Computed values

Calculations on BaPb₂SrO₄ in No. 65 with MACE-MPA-0 (machine-learned potential) yield a formation energy per atom of -1.9 eV per atom. With GGA-PBEsol, we obtain for Zn₃Ru₂OsF₁₈ in No. 143 a formation energy per atom of -1.8 eV per atom. With PET-OMAD-S (machine-learned potential), we obtain for Pb₄SnSTe₄ in No. 8 a formation energy per atom of -0.4 eV per atom. Calculations on Cd₃PbS₄ in No. 221 with rev-vdW-DF2 yield a formation energy per atom of -0.6 eV per atom. Calculations on FeNb2S6 in C2/m with SOGGA (remark: doubtful: it includes the strain energy of another functional's geometry) yield a formation energy per atom of -0.8 eV per atom. With GGA-PBEsol, we obtain for Sn₄Hg₂Se₃Te₃ in No. 6 a formation energy per atom of -0.3 eV per atom. Calculations on La₂W₃O₁₂ in No. 15 with vdW-DF2 (remark: doubtful: it includes the strain energy of another functional's geometry) yield a formation energy per atom of -3.0 eV per atom. In experiments on it, the formation enthalpy is -4540 kJ/mol. With optB86b-vdW, we obtain for RaS2 in C2/c (remark: doubtful: it includes the strain energy of another functional's geometry) a formation energy per atom of -1.5 eV per atom.